{"formula": "ordered Ga0.75Al0.25P", "sg": "Amm2, No. 38", "case": "substitutional Pb on the Ga site (Pb_Ga) (site 2 of 2), substituted fraction x = 1/12", "xc": "r2SCAN+D3(BJ)", "remark": "doubtful: it includes the strain energy of another functional's geometry", "energy of substitution [eV]": 2.43}